* niobium aluminum boride (Nb$_4$AlB) in #124, neutral nitrogen interstitial defect, vs. pure elements, 24 atoms/cell: OFR2 (remark: doubtful: it includes the strain energy of another functional's geometry) formation energy E$_f$ -1.19 eV
* potassium lithium zinc telluride (KLiZnTe$_2$) in #12, (100) slab, 12.0 Å thick layer: HSE06 theoretical direct band gap 2.375 eV
* double perovskite Sr$_2$AlTaO$_6$, rubidium incorporated on the strontium sublattice, 1/8 substitution: PBEsol theoretical widest band gap in the vicinity of the Fermi level 3.704 eV, theoretical occupied-unoccupied gap 0.000 eV
* ErSeI in #59, 2D slab, layer number N = 1: HSE06+D3(BJ) (remark: not the ground state) ionization potential 6.86 eV
* Al3GaSe2S2 in Cm: rev-vdW-DF2 V/N 23.7 Å³ per atom
* Mg$_5$MnPt$_6$ intermetallic in #71, (001) slab, 18.7 Å thick layer: r2SCAN mean density of states in a window of roughly ±0.2 eV centred on E$_F$ 0.294 states/eV per atom, spin polarisation in the vicinity of the Fermi level 3.60 %, maximum site-projected spin moment 4.209 μB
* wurtzite MgTe, calcium incorporated on the magnesium sublattice, 1/18 substitution: LDA theoretical widest band gap in the vicinity of the Fermi level 2.238 eV, theoretical occupied-unoccupied gap 2.238 eV [observed: undoped MgTe (β, wurtzite, P63mc): band gap 3.49 eV (direct)]
* CoSn$_2$ intermetallic in #140, (101) slab, 8.2 Å thick layer: r²SCAN+rVV10 mean density of states in a window of roughly ±0.2 eV centred on E$_F$ 0.637 states/eV per atom
* SrIrIn$_2$Ga$_2$ intermetallic in #51, (001) slab, 14.5 Å thick layer: r2SCAN E$_{vac}$ − E$_F$ 3.08 eV
* Ba$_2$P$_7$Br in #11, germanium incorporated on the phosphorus sublattice (site 5 of 5), 1/28 substitution: r2SCAN net spin magnetic moment per cell 1 μB, maximum site-projected spin moment 0.224 μB
* K$_2$PdF$_3$Br in #38: HISS+SOC theoretical band gap 3.54 eV
* In$_3$AlN$_2$P$_2$ in #25: r2SCAN mean density of states in a window of roughly ±0.4 eV centred on E$_F$ 0.076 states/eV per atom